Hf6AgSb2 (space group No. 189) by SevenNet-l3i5 (machine-learned potential) => volume 21.8 Å^3/atom